Calculations on orthorhombic Y₂CuGa₃ (Fmmm) with DFT (r2SCAN) yield a dip position in the reflection spectrum of 510 nm and a reflectance at the dip minimum of 37 %.

Calculations on tetragonal Y₄HfAs₅ (I4/m) with DFT (r2SCAN) yield an unscreened free-electron (Drude) plasma energy of 3.44 eV, a lowest plasmon energy of 0.94 eV, a photon-energy span of the clear window above the plasmon of 0.00 eV, an absorptance averaged over the solar spectrum in the opaque limit of 62 %, a T_lum (film thickness 10 nm) of 36 % and a width of the hyperbolic frequency range of 0.00 eV.